r²SCAN run on Ba6PtAu5 (Cmmm, No. 65) finished: volume = 31.0 Å³/atom
r²SCAN run on La4GaSiN (Cmcm, No. 63) finished: interband ε2 (3 eV) = 10, interband ε2 (5 eV) = 6.2
r²SCAN run on PdAlIrO6 (P-31c, No. 163) finished: electrons per atom (filled shells, O 2p) = 4.9, band centre from the Fermi level (filled shells, O 2p) = -4.14 eV
r²SCAN run on Bi2Cu5B4O14 (P-1, No. 2) finished: elastic constant (C24) = 7.7 GPa, elastic constant (C25) = -7.9 GPa, elastic constant (C26) = -34.8 GPa, elastic constant (C34) = 0.6 GPa, elastic constant (C35) = -8.5 GPa, elastic constant (C36) = -0.2 GPa